Relaxed structures from a DFT study of these cases:
- the reaction Al(OH)2* + F* + H2O(g) → Al(OH)3* + HF(g) at the added Al atom (originally bonded to 5 F) on α-AlF3(01-12) with one added AlF3 unit
- the reaction Al(OH)3* → Al(OH)3(g) at the added Al atom (originally bonded to 5 F) on α-AlF3(01-12) with one added AlF3 unit
- the reaction Al* + 3 F* → AlF3(g) at the added Al atom (originally bonded to 5 F) on α-AlF3(01-12) with one added AlF3 unit
- the reaction Al* + 3 F* + 3 H2O(g) → Al(OH)3(g) + 3 HF(g) at the added Al atom (originally bonded to 5 F) on α-AlF3(01-12) with one added AlF3 unit
- the etch reaction AlF3(s) + 3 H2O(g) → Al(OH)3(g) + 3 HF(g) of bulk AlF3 (R-3c)
- the added Al atom (originally bonded to 5 F) carrying 2 OH (the surface has 2 F fewer) on α-AlF3(01-12) with one added AlF3 unit
- the added Al atom (originally bonded to 5 F) carrying 3 OH (the surface has 3 F fewer) on α-AlF3(01-12) with one added AlF3 unit

They can include metastable forms and reference structures, such as a clean host or a free molecule. Learned potentials proposed many of the starting structures, and made any amorphous part.

A slab (Al49F144H3O3), relaxed in r2SCAN+rVV10 with the first 56 atoms held:
199
Lattice="13.872 0 0 0.5614 13.8607 0 0 0 32.5" pbc="T T F"
F 6.68 0.451 6
F 13.616 0.451 6.001
F 3.353 3.916 6
F 10.285 3.914 6.001
F 6.958 7.379 6.001
F 13.898 7.383 6
F 3.633 10.847 6
F 10.57 10.849 6.001
F 1.965 0.369 7.363
F 8.901 0.369 7.363
F 3.991 1.794 7.396
F 10.927 1.794 7.397
F 5.574 3.834 7.363
F 12.509 3.834 7.362
F 0.663 5.26 7.395
F 7.6 5.259 7.396
F 2.246 7.3 7.363
F 9.181 7.299 7.362
F 4.272 8.725 7.396
F 11.207 8.725 7.395
F 5.854 10.765 7.363
F 12.791 10.765 7.363
F 0.944 12.19 7.396
F 7.88 12.19 7.396
Al 0.153 0.141 7.579
Al 7.089 0.141 7.579
Al 3.762 3.606 7.579
Al 10.697 3.606 7.58
Al 0.434 7.072 7.579
Al 7.37 7.071 7.579
Al 4.042 10.536 7.579
Al 10.978 10.537 7.579
Al 3.605 0.18 7.966
Al 10.541 0.18 7.967
Al 0.277 3.646 7.966
Al 7.214 3.645 7.967
Al 3.886 7.111 7.966
Al 10.822 7.111 7.965
Al 0.559 10.576 7.966
Al 7.494 10.576 7.966
F 6.93 1.913 8.076
F 13.866 1.913 8.076
F 2.002 3.298 8.083
F 8.938 3.297 8.086
F 3.603 5.378 8.076
F 10.539 5.378 8.075
F 5.611 6.763 8.085
F 12.546 6.763 8.082
F 7.211 8.843 8.075
F 14.147 8.843 8.077
F 2.283 10.227 8.084
F 9.219 10.228 8.083
F 3.883 12.308 8.076
F 10.819 12.308 8.077
F 5.891 13.693 8.084
F 12.827 13.693 8.084
F 11.049 3.353 9.429
F 0.81 6.838 9.408
F 7.744 6.805 9.426
F 4.419 10.248 9.415
F 11.349 10.275 9.429
F 8.045 13.733 9.42
F 4.103 3.351 9.461
F 1.078 13.78 9.461
F 3.291 0.62 9.6
F 10.249 0.607 9.622
F 13.87 4.019 9.615
F 6.941 4.063 9.625
F 3.562 7.524 9.613
F 10.497 7.54 9.611
F 7.182 10.994 9.618
F 14.115 10.957 9.622
F 5.477 0.59 10.837
F 4.567 12.383 10.818
F 12.406 0.614 10.939
F 7.644 2.013 10.904
F 4.266 5.463 10.9
F 11.201 5.496 10.895
F 5.724 7.517 10.866
F 12.654 7.586 10.882
F 0.946 8.937 10.948
F 7.87 8.943 10.898
F 2.403 10.968 10.886
F 9.34 11.001 10.894
F 11.5 12.417 10.889
F 2.124 4.055 11.031
F 9.074 4.089 10.959
Al 7.222 0.275 11.136
F 0.682 2.022 11.075
Al 0.532 7.215 11.13
Al 7.47 7.2 11.143
Al 4.156 10.656 11.126
Al 11.095 10.682 11.147
Al 0.286 0.255 11.227
Al 3.898 3.72 11.222
Al 10.815 3.747 11.156
Al 3.761 0.252 11.299
Al 4.007 7.19 11.342
Al 10.942 7.23 11.343
Al 10.69 0.289 11.363
Al 7.359 3.739 11.38
Al 0.383 3.775 11.355
Al 0.688 10.664 11.374
Al 7.626 10.674 11.356
F 13.949 5.543 11.463
F 3.514 1.998 11.633
F 10.408 2.052 11.628
F 5.633 3.37 11.59
F 12.512 3.395 11.553
F 7.088 5.503 11.627
F 2.247 6.867 11.598
F 9.189 6.892 11.612
F 3.769 8.96 11.606
F 10.678 8.99 11.617
F 5.872 10.348 11.616
F 12.802 10.337 11.63
F 7.382 12.438 11.618
F 14.304 12.398 11.586
F 2.588 13.76 11.58
F 9.494 13.806 11.614
F 6.9 0.737 12.879
F 10.646 4.217 12.936
F 14.089 7.532 12.919
F 7.141 7.649 12.886
F 3.846 11.131 12.866
F 10.799 11.16 12.891
F 0.022 0.506 12.971
F 3.76 4.157 12.957
F 4.802 13.731 12.977
F 11.054 0.011 13.084
F 7.733 3.497 13.122
F 0.487 3.889 13.114
F 4.406 6.941 13.052
F 11.323 6.967 13.064
F 1.055 10.4 13.112
F 8.008 10.393 13.082
F 2.212 0.644 14.211
F 4.36 2.035 14.268
F 2.34 7.531 14.334
F 9.059 0.635 14.43
F 11.215 2.178 14.386
F 9.279 7.604 14.371
F 4.525 9.049 14.389
F 11.452 9.101 14.399
F 5.992 11.015 14.431
F 8.153 12.529 14.408
Al 7.322 0.403 14.521
F 7.856 5.613 14.54
Al 7.539 7.346 14.54
Al 4.252 10.782 14.508
Al 11.187 10.841 14.544
F 12.938 11.031 14.527
F 1.282 12.497 14.527
F 2.242 3.34 14.623
Al 10.903 3.893 14.617
F 5.742 4.088 14.556
Al 0.615 7.339 14.591
Al 3.921 0.348 14.706
Al 0.454 0.396 14.745
F 13.916 2.127 14.682
Al 3.997 3.779 14.731
Al 10.849 0.416 14.91
Al 0.542 3.799 14.934
Al 4.101 7.288 14.869
Al 11.026 7.372 14.881
Al 7.76 10.786 14.918
Al 7.474 3.845 14.986
F 0.878 5.607 14.951
Al 0.846 10.796 14.97
F 5.681 0.053 15.106
F 12.597 0.053 15.118
F 12.612 4.144 15.088
F 3.75 5.528 15.053
F 10.688 5.581 15.093
F 5.909 7.017 15.111
F 12.822 7.061 15.102
F 2.651 10.452 15.129
F 9.558 10.491 15.112
F 4.131 12.456 15.101
F 7.181 2.028 15.166
F 9.284 3.543 15.157
F 0.525 8.981 15.183
F 7.427 8.989 15.158
F 11.042 12.477 15.16
F 3.544 0.818 16.364
F 3.758 7.731 16.441
O 1.046 0.749 16.46
F 10.543 0.899 16.479
O 3.716 3.301 16.486
F 10.729 7.777 16.471
F 7.469 11.223 16.497
F 7.227 4.177 16.605
F 0.608 11.168 16.581
O 1.001 3.446 16.668
Al 2.318 2.108 16.96
H 1.037 0.024 17.096
H 4.406 3.413 17.149
H 0.354 3.458 17.38
F 2.387 1.96 18.602

A slab (Al49F144H3O3), relaxed in r2SCAN+rVV10 with the first 56 atoms held:
199
Lattice="13.872 0 0 0.5614 13.8607 0 0 0 32.5" pbc="T T F"
F 6.68 0.451 6
F 13.616 0.451 6.001
F 3.353 3.916 6
F 10.285 3.914 6.001
F 6.958 7.379 6.001
F 13.898 7.383 6
F 3.633 10.847 6
F 10.57 10.849 6.001
F 1.965 0.369 7.363
F 8.901 0.369 7.363
F 3.991 1.794 7.396
F 10.927 1.794 7.397
F 5.574 3.834 7.363
F 12.509 3.834 7.362
F 0.663 5.26 7.395
F 7.6 5.259 7.396
F 2.246 7.3 7.363
F 9.181 7.299 7.362
F 4.272 8.725 7.396
F 11.207 8.725 7.395
F 5.854 10.765 7.363
F 12.791 10.765 7.363
F 0.944 12.19 7.396
F 7.88 12.19 7.396
Al 0.153 0.141 7.579
Al 7.089 0.141 7.579
Al 3.762 3.606 7.579
Al 10.697 3.606 7.58
Al 0.434 7.072 7.579
Al 7.37 7.071 7.579
Al 4.042 10.536 7.579
Al 10.978 10.537 7.579
Al 3.605 0.18 7.966
Al 10.541 0.18 7.967
Al 0.277 3.646 7.966
Al 7.214 3.645 7.967
Al 3.886 7.111 7.966
Al 10.822 7.111 7.965
Al 0.559 10.576 7.966
Al 7.494 10.576 7.966
F 6.93 1.913 8.076
F 13.866 1.913 8.076
F 2.002 3.298 8.083
F 8.938 3.297 8.086
F 3.603 5.378 8.076
F 10.539 5.378 8.075
F 5.611 6.763 8.085
F 12.546 6.763 8.082
F 7.211 8.843 8.075
F 14.147 8.843 8.077
F 2.283 10.227 8.084
F 9.219 10.228 8.083
F 3.883 12.308 8.076
F 10.819 12.308 8.077
F 5.891 13.693 8.084
F 12.827 13.693 8.084
F 4.127 3.347 9.439
F 11.066 3.352 9.431
F 0.807 6.805 9.415
F 7.752 6.807 9.424
F 4.418 10.263 9.418
F 11.344 10.271 9.425
F 8.037 13.736 9.419
F 1.069 13.764 9.46
F 3.292 0.616 9.605
F 10.238 0.609 9.619
F 13.867 4.033 9.621
F 6.941 4.075 9.621
F 3.561 7.543 9.607
F 10.507 7.529 9.616
F 7.174 10.995 9.616
F 14.111 10.97 9.618
F 5.468 0.604 10.842
F 4.565 12.4 10.841
F 12.391 0.598 10.932
F 7.641 2.02 10.895
F 9.095 4.096 10.931
F 4.284 5.483 10.866
F 11.217 5.487 10.912
F 5.738 7.535 10.853
F 12.665 7.546 10.891
F 0.934 8.919 10.901
F 7.875 8.951 10.902
F 2.397 10.974 10.879
F 9.329 10.998 10.887
F 11.481 12.413 10.886
F 0.685 2.008 11.01
F 2.135 4.051 10.98
Al 7.208 0.283 11.134
Al 0.546 7.192 11.134
Al 7.481 7.208 11.138
Al 4.149 10.674 11.132
Al 11.084 10.678 11.141
Al 0.273 0.252 11.226
Al 3.911 3.735 11.175
Al 10.832 3.741 11.161
Al 3.752 0.267 11.322
Al 4.02 7.213 11.326
Al 10.673 0.285 11.357
Al 0.408 3.742 11.365
Al 7.381 3.748 11.362
Al 10.951 7.221 11.351
Al 0.683 10.649 11.359
Al 7.615 10.684 11.356
F 14.001 5.507 11.549
F 3.516 2.023 11.619
F 10.411 2.052 11.625
F 5.646 3.391 11.59
F 12.533 3.392 11.579
F 7.101 5.509 11.626
F 2.267 6.87 11.597
F 9.198 6.89 11.614
F 3.764 8.979 11.599
F 10.686 8.98 11.612
F 12.793 10.336 11.611
F 5.864 10.356 11.619
F 7.37 12.447 11.613
F 14.307 12.393 11.61
F 2.575 13.771 11.585
F 9.475 13.814 11.608
F 6.88 0.751 12.88
F 3.724 4.208 12.887
F 14.101 7.53 12.912
F 7.166 7.657 12.883
F 10.762 11.138 12.881
F 3.836 11.164 12.874
F 13.853 0.61 12.957
F 10.662 4.202 12.95
F 4.442 7.005 13.03
F 4.788 13.794 13.013
F 10.996 0.001 13.078
F 7.844 3.502 13.083
F 0.586 3.692 13.145
F 11.327 6.972 13.077
F 1.062 10.284 13.063
F 7.976 10.423 13.088
F 2.157 0.618 14.146
F 4.389 2.108 14.238
F 5.842 4.197 14.283
F 2.354 7.539 14.327
F 1.208 12.407 14.265
F 11.214 2.158 14.382
F 9.304 7.623 14.404
F 4.51 9.113 14.409
F 12.908 11.009 14.39
F 8.073 12.562 14.431
Al 7.265 0.435 14.534
F 9.015 0.628 14.47
F 7.917 5.644 14.549
Al 7.564 7.377 14.537
F 11.441 9.091 14.457
Al 11.17 10.833 14.532
Al 4.22 10.862 14.531
F 5.962 11.066 14.466
Al 4.136 3.883 14.599
Al 10.951 3.869 14.629
Al 0.634 7.315 14.577
Al 0.426 0.266 14.706
F 2.398 3.419 14.74
Al 3.839 0.468 14.761
Al 4.126 7.357 14.848
Al 10.82 0.396 14.91
Al 7.512 3.881 14.906
F 0.903 5.565 14.913
Al 11.052 7.356 14.905
Al 0.806 10.77 14.891
Al 7.734 10.813 14.929
F 12.556 0.02 15.045
F 0.19 2.038 14.96
Al 0.65 3.73 14.988
F 3.804 5.596 14.96
F 7.165 2.091 15.113
F 12.69 4.064 15.098
F 10.759 5.553 15.099
F 5.935 7.046 15.099
F 12.849 7.031 15.103
F 7.423 9.015 15.149
F 2.623 10.502 15.132
F 9.531 10.509 15.095
F 4.105 12.539 15.145
F 5.621 0.16 15.177
F 9.303 3.572 15.194
F 0.522 8.955 15.158
F 11.028 12.46 15.167
F 0.95 0.043 16.33
O 3.197 1.081 16.394
O 4.26 3.568 16.412
F 3.782 7.727 16.438
F 10.545 0.902 16.478
F 7.037 4.195 16.498
F 10.754 7.703 16.507
F 0.475 11.147 16.473
F 7.464 11.225 16.519
H 2.38 0.519 16.557
O 1.269 3.512 16.761
H 5.095 3.811 16.846
Al 2.894 2.688 17.135
H 0.705 3.574 17.539
F 2.876 2.646 18.776

A slab (Al49F144H3O3), relaxed in r2SCAN+rVV10 with the first 56 atoms held:
199
Lattice="13.872 0 0 0.5614 13.8607 0 0 0 32.5" pbc="T T F"
F 6.68 0.451 6
F 13.616 0.451 6.001
F 3.353 3.916 6
F 10.285 3.914 6.001
F 6.958 7.379 6.001
F 13.898 7.383 6
F 3.633 10.847 6
F 10.57 10.849 6.001
F 1.965 0.369 7.363
F 8.901 0.369 7.363
F 3.991 1.794 7.396
F 10.927 1.794 7.397
F 5.574 3.834 7.363
F 12.509 3.834 7.362
F 0.663 5.26 7.395
F 7.6 5.259 7.396
F 2.246 7.3 7.363
F 9.181 7.299 7.362
F 4.272 8.725 7.396
F 11.207 8.725 7.395
F 5.854 10.765 7.363
F 12.791 10.765 7.363
F 0.944 12.19 7.396
F 7.88 12.19 7.396
Al 0.153 0.141 7.579
Al 7.089 0.141 7.579
Al 3.762 3.606 7.579
Al 10.697 3.606 7.58
Al 0.434 7.072 7.579
Al 7.37 7.071 7.579
Al 4.042 10.536 7.579
Al 10.978 10.537 7.579
Al 3.605 0.18 7.966
Al 10.541 0.18 7.967
Al 0.277 3.646 7.966
Al 7.214 3.645 7.967
Al 3.886 7.111 7.966
Al 10.822 7.111 7.965
Al 0.559 10.576 7.966
Al 7.494 10.576 7.966
F 6.93 1.913 8.076
F 13.866 1.913 8.076
F 2.002 3.298 8.083
F 8.938 3.297 8.086
F 3.603 5.378 8.076
F 10.539 5.378 8.075
F 5.611 6.763 8.085
F 12.546 6.763 8.082
F 7.211 8.843 8.075
F 14.147 8.843 8.077
F 2.283 10.227 8.084
F 9.219 10.228 8.083
F 3.883 12.308 8.076
F 10.819 12.308 8.077
F 5.891 13.693 8.084
F 12.827 13.693 8.084
F 11.045 3.343 9.416
F 4.11 3.352 9.439
F 7.757 6.799 9.416
F 4.416 10.283 9.424
F 11.354 10.274 9.424
F 1.087 13.734 9.427
F 8.029 13.732 9.427
F 0.794 6.831 9.465
F 3.3 0.563 9.625
F 10.231 0.605 9.618
F 6.946 4.073 9.617
F 13.877 4.085 9.607
F 3.555 7.52 9.605
F 10.524 7.541 9.616
F 7.174 10.996 9.615
F 14.123 10.985 9.622
F 5.742 7.531 10.825
F 5.462 0.575 10.893
F 12.393 0.606 10.901
F 0.68 2.009 10.877
F 7.649 2.003 10.894
F 9.076 4.084 10.945
F 4.289 5.47 10.929
F 11.205 5.487 10.883
F 12.676 7.543 10.947
F 0.948 8.947 10.946
F 7.882 8.94 10.884
F 2.406 11.011 10.904
F 9.337 10.995 10.872
F 4.56 12.391 10.944
F 11.49 12.416 10.884
F 2.133 4.048 11.018
Al 0.276 0.276 11.148
Al 7.214 0.27 11.145
Al 10.816 3.743 11.139
Al 7.483 7.198 11.13
Al 4.153 10.659 11.149
Al 11.089 10.677 11.141
Al 3.908 3.71 11.186
Al 0.558 7.206 11.229
Al 0.393 3.74 11.335
Al 4.027 7.21 11.315
Al 7.627 10.667 11.347
Al 3.746 0.261 11.375
Al 10.676 0.284 11.353
Al 7.362 3.735 11.363
Al 10.955 7.219 11.354
Al 0.687 10.677 11.366
F 5.643 3.343 11.537
F 12.513 3.381 11.5
F 3.49 2.001 11.602
F 10.409 2.045 11.622
F 7.086 5.503 11.616
F 14.015 5.493 11.615
F 2.295 6.863 11.63
F 9.196 6.884 11.6
F 3.749 8.972 11.56
F 10.691 8.984 11.614
F 5.875 10.331 11.611
F 12.8 10.362 11.621
F 7.383 12.429 11.622
F 14.302 12.445 11.616
F 2.549 13.797 11.625
F 9.489 13.8 11.621
F 6.898 0.734 12.886
F 13.862 0.746 12.899
F 3.803 4.045 12.908
F 10.657 4.204 12.913
F 7.17 7.655 12.876
F 3.85 11.024 12.93
F 10.758 11.152 12.879
F 4.53 7.143 13.019
F 14.179 7.615 12.98
F 11.061 0.003 13.076
F 0.477 3.413 13.074
F 7.723 3.488 13.097
F 11.297 6.953 13.072
F 1.067 10.44 13.086
F 8.016 10.385 13.07
F 4.684 13.856 13.109
F 0.884 5.537 14.29
F 2.454 7.757 14.314
F 9.049 0.637 14.436
F 11.236 2.149 14.369
F 9.303 7.594 14.43
F 11.45 9.101 14.426
F 5.979 10.991 14.371
F 12.902 11.077 14.414
F 1.209 12.545 14.432
F 8.151 12.528 14.403
Al 7.306 0.408 14.533
F 2.127 0.616 14.494
F 4.383 2.098 14.512
F 5.747 4.181 14.517
F 7.879 5.613 14.478
Al 7.566 7.337 14.528
Al 11.165 10.833 14.528
Al 0.379 0.415 14.55
F 2.287 3.34 14.629
Al 10.925 3.875 14.589
F 3.548 5.602 14.609
Al 4.241 10.813 14.598
Al 4.004 3.839 14.699
Al 0.707 7.303 14.729
Al 4.123 7.289 14.798
Al 10.82 0.41 14.902
Al 0.612 3.82 14.863
Al 11.08 7.345 14.901
F 4.526 9.072 14.88
Al 0.784 10.803 14.91
Al 7.742 10.785 14.895
Al 3.907 0.404 14.962
Al 7.479 3.858 14.954
F 12.665 4.072 14.957
F 5.703 0.043 15.146
F 12.613 0.086 15.098
F 7.168 2.052 15.142
F 9.295 3.519 15.097
F 10.727 5.539 15.113
F 5.908 6.99 15.094
F 12.837 7.002 15.053
F 0.46 9.042 15.118
F 7.414 8.978 15.136
F 2.595 10.524 15.135
F 9.538 10.498 15.115
F 0.237 2.042 15.23
F 4.157 12.454 15.196
F 11.039 12.477 15.153
O 1.272 6.862 16.424
F 10.562 0.885 16.477
O 3.777 4.226 16.492
F 3.769 6.962 16.51
F 10.796 7.739 16.497
F 0.504 11.223 16.502
F 7.403 11.201 16.47
F 3.615 0.819 16.557
F 7.287 4.229 16.565
O 1.071 4.314 16.556
Al 2.511 5.537 16.94
H 1.323 7.616 17.023
H 3.881 3.534 17.154
H 0.364 4.52 17.176
F 2.493 5.619 18.587

A slab (Al49F144H3O3), relaxed in r2SCAN+rVV10 with the first 56 atoms held:
199
Lattice="13.872 0 0 0.5614 13.8607 0 0 0 32.5" pbc="T T F"
F 6.68 0.451 6
F 13.616 0.451 6.001
F 3.353 3.916 6
F 10.285 3.914 6.001
F 6.958 7.379 6.001
F 13.898 7.383 6
F 3.633 10.847 6
F 10.57 10.849 6.001
F 1.965 0.369 7.363
F 8.901 0.369 7.363
F 3.991 1.794 7.396
F 10.927 1.794 7.397
F 5.574 3.834 7.363
F 12.509 3.834 7.362
F 0.663 5.26 7.395
F 7.6 5.259 7.396
F 2.246 7.3 7.363
F 9.181 7.299 7.362
F 4.272 8.725 7.396
F 11.207 8.725 7.395
F 5.854 10.765 7.363
F 12.791 10.765 7.363
F 0.944 12.19 7.396
F 7.88 12.19 7.396
Al 0.153 0.141 7.579
Al 7.089 0.141 7.579
Al 3.762 3.606 7.579
Al 10.697 3.606 7.58
Al 0.434 7.072 7.579
Al 7.37 7.071 7.579
Al 4.042 10.536 7.579
Al 10.978 10.537 7.579
Al 3.605 0.18 7.966
Al 10.541 0.18 7.967
Al 0.277 3.646 7.966
Al 7.214 3.645 7.967
Al 3.886 7.111 7.966
Al 10.822 7.111 7.965
Al 0.559 10.576 7.966
Al 7.494 10.576 7.966
F 6.93 1.913 8.076
F 13.866 1.913 8.076
F 2.002 3.298 8.083
F 8.938 3.297 8.086
F 3.603 5.378 8.076
F 10.539 5.378 8.075
F 5.611 6.763 8.085
F 12.546 6.763 8.082
F 7.211 8.843 8.075
F 14.147 8.843 8.077
F 2.283 10.227 8.084
F 9.219 10.228 8.083
F 3.883 12.308 8.076
F 10.819 12.308 8.077
F 5.891 13.693 8.084
F 12.827 13.693 8.084
F 11.051 3.354 9.431
F 0.812 6.842 9.406
F 7.744 6.804 9.425
F 4.42 10.249 9.414
F 11.35 10.277 9.431
F 8.044 13.733 9.421
F 4.104 3.349 9.46
F 1.08 13.784 9.459
F 3.295 0.615 9.604
F 10.25 0.606 9.623
F 13.864 4.008 9.615
F 6.938 4.063 9.624
F 3.56 7.525 9.612
F 10.496 7.541 9.61
F 7.181 10.995 9.617
F 14.113 10.951 9.622
F 5.476 0.588 10.845
F 4.568 12.384 10.827
F 12.406 0.619 10.939
F 7.643 2.014 10.902
F 4.265 5.462 10.9
F 11.2 5.497 10.896
F 5.723 7.517 10.863
F 12.652 7.591 10.879
F 7.869 8.943 10.896
F 2.402 10.968 10.883
F 9.34 11.002 10.892
F 11.502 12.418 10.894
F 2.123 4.054 11.021
F 9.073 4.089 10.956
F 0.947 8.937 10.959
Al 7.222 0.275 11.136
F 0.679 2.022 11.094
Al 0.53 7.215 11.127
Al 7.469 7.201 11.141
Al 4.155 10.656 11.126
Al 11.094 10.684 11.149
Al 0.284 0.254 11.223
Al 3.896 3.719 11.219
Al 10.814 3.749 11.157
Al 3.76 0.251 11.311
Al 4.005 7.189 11.339
Al 10.941 7.232 11.343
Al 10.692 0.291 11.367
Al 7.358 3.739 11.379
Al 0.382 3.778 11.356
F 13.942 5.544 11.445
Al 0.688 10.665 11.376
Al 7.626 10.673 11.355
F 3.512 1.998 11.635
F 10.408 2.053 11.63
F 5.631 3.372 11.592
F 12.512 3.399 11.564
F 7.087 5.503 11.627
F 2.245 6.865 11.595
F 9.187 6.893 11.611
F 3.767 8.96 11.604
F 10.676 8.991 11.617
F 5.872 10.347 11.616
F 12.801 10.337 11.633
F 7.383 12.437 11.619
F 14.299 12.399 11.572
F 2.585 13.76 11.582
F 9.495 13.808 11.616
F 6.9 0.74 12.875
F 10.636 4.219 12.936
F 14.082 7.516 12.915
F 7.137 7.65 12.885
F 3.84 11.132 12.863
F 10.794 11.161 12.894
F 13.885 0.478 12.972
F 3.747 4.149 12.955
F 4.406 6.938 13.046
F 4.788 13.743 12.998
F 11.064 0.018 13.09
F 7.735 3.499 13.12
F 0.503 3.92 13.111
F 11.321 6.972 13.063
F 1.059 10.429 13.116
F 8.012 10.388 13.08
F 2.198 0.63 14.224
F 4.344 2.034 14.31
F 2.335 7.528 14.325
F 9.06 0.637 14.422
F 11.205 2.185 14.393
F 9.275 7.608 14.364
F 4.522 9.044 14.375
F 11.45 9.106 14.407
F 5.99 11.006 14.412
F 8.163 12.525 14.394
Al 7.325 0.401 14.515
F 5.736 4.089 14.538
F 7.851 5.615 14.545
Al 7.536 7.349 14.539
Al 4.249 10.772 14.5
Al 11.187 10.846 14.548
F 12.936 11.043 14.517
F 13.893 2.142 14.637
F 2.237 3.337 14.638
Al 10.893 3.9 14.618
Al 0.61 7.332 14.586
F 1.274 12.511 14.601
Al 3.916 0.35 14.75
Al 0.446 0.413 14.735
Al 3.991 3.789 14.728
Al 10.847 0.424 14.918
Al 0.532 3.803 14.931
Al 4.096 7.291 14.862
Al 11.021 7.376 14.881
Al 7.759 10.789 14.91
Al 7.466 3.844 14.982
F 3.743 5.536 15.041
F 0.877 5.608 14.966
Al 0.838 10.792 14.986
F 5.693 0.037 15.098
F 12.602 0.086 15.15
F 12.604 4.154 15.081
F 10.677 5.586 15.092
F 5.905 7.02 15.108
F 12.815 7.056 15.101
F 2.649 10.448 15.127
F 9.556 10.5 15.119
F 4.14 12.435 15.118
F 7.178 2.027 15.158
F 9.274 3.549 15.163
F 0.515 8.974 15.155
F 7.428 8.992 15.16
F 11.048 12.485 15.163
F 1.037 0.828 16.388
F 3.755 7.74 16.433
O 3.531 0.791 16.473
F 10.519 0.905 16.483
O 3.725 3.35 16.495
F 10.713 7.773 16.471
F 7.445 11.239 16.484
F 7.197 4.168 16.599
F 0.575 11.08 16.603
O 0.987 3.439 16.661
Al 2.345 2.157 16.97
H 3.406 0.034 17.056
H 4.461 3.395 17.115
H 0.379 3.496 17.403
F 2.284 2.013 18.613
